Calculated properties

With r2SCAN+rVV10, we obtain for a surface Si atom (bonded to 3 N, and to Cl of the adsorbate; 0.1 Å above the adsorbate-free surface's top heavy atom) beside intact adsorbed HCl on pristine (10-10) facet of β-phase Si3N4 (0.76 nm⁻² coverage) (remark: at best metastable, as a reacted form is lower) a shortest bond length Si-N of 1.65 Å, a longest bond length Si-N of 1.67 Å and a bond length Si-Cl (to the adsorbate) of 2.48 Å.